First-principles data

- Ra2MgSb2 [Ibam], Ge substituting for Sb, 1 in 12: DFT (r2SCAN) net spin moment of the cell 1 μB, largest spin moment on one atom 0.330 μB
- MnAlSi [I4mm, #107]: hybrid DFT (HSE06) (remark: doubtful) hole mass (harmonic mean over directions) 1.125 m_e
- CuPtBiS3 [P212121], (001) surface, 6.2 Å film: DFT-PBEsol surface energy 0.38 J/m2
- NiSi [Pmmn], (100) surface, 7.4 Å film: DFT (r2SCAN) mean distance to the nearest neighbour 2.293 Å, distance between the film's outermost nuclei 5.811 Å, shortest distance between two atoms 2.253 Å